Simulation summary

Q: What does r2SCAN give for delafossite AlAgO2 (R-3m, #166) (-0.8% biaxial strain in the (0001) plane)?
A: The strain energy is 1.933 meV atom⁻¹ and the mean biaxial stress (tension positive) is -3.279 GPa.

Q: What does non-SCC DFTB (tight binding) give for beta-cristobalite SiO2 (I-42d, #122) (+3% uniaxial strain along [100])?
A: The strain energy is 2.420 meV atom⁻¹ and the uniaxial tensile stress (negative in compression) is 1.861 GPa.

Task: estimate the PBEsol result for Hf2GeN4 (I-42d, #122) (+1.2% uniaxial strain along [001]).
Answer: strain energy 1.342 meV atom⁻¹ and uniaxial tensile stress (negative in compression) 2.821 GPa

Q: What does LDA give for Li4HF3 (Pm-3m, #221) (+2.25% shear strain between [110] and [001])?
A: The strain energy is 0.783 meV atom⁻¹ and the shear stress is 1.413 GPa.

Task: estimate the BLYP result for HfSiC2 (Pmc21, #26) (-1.2% biaxial strain in the (001) plane).
Answer: strain energy 3.000 meV atom⁻¹ and mean biaxial stress (tension positive) -3.021 GPa

Q: What does PET-OMat-S (machine-learned potential) give for Al2GaN3 (I4/mmm, #139) (-0.8% biaxial strain in the (001) plane)?
A: The strain energy is 1.455 meV atom⁻¹ and the mean biaxial stress (tension positive) is -3.362 GPa.

Q: What does LAK give for Ba3OS2 (P-3m1, #164) (+0.8% uniaxial strain along [1-100])?
A: The strain energy is 0.241 meV atom⁻¹ and the uniaxial tensile stress (negative in compression) is 0.366 GPa.

Task: estimate the MACE-MPA-0 (machine-learned potential) result for CuYBaS3 (Cmcm, #63) (+1.12% shear strain between [001] and [010]).
Answer: strain energy 0.029 meV atom⁻¹ and shear stress 0.035 GPa

Task: estimate the optB88-vdW result for Sr4Ba3O7 (Immm, #71) (-3.6% uniaxial strain along [001]).
Answer: strain energy 9.961 meV atom⁻¹ and uniaxial tensile stress (negative in compression) -4.642 GPa

Task: estimate the r2SCAN result for antifluorite Mg2C (+0.75% biaxial strain in the (110) plane).
Answer: strain energy 1.073 meV atom⁻¹ and mean biaxial stress (tension positive) 1.699 GPa

Task: estimate the r2SCAN result for Rh2O3(II)-type Ga2O3 (-2% uniaxial strain along [001]).
Answer: strain energy 3.690 meV atom⁻¹ and uniaxial tensile stress (negative in compression) -6.369 GPa

Q: What does HSE06 give for Pd3Co (P4/mmm, #123) (+1% biaxial strain in the (001) plane) (remark: doubtful)?
A: The strain energy is 1.477 meV atom⁻¹.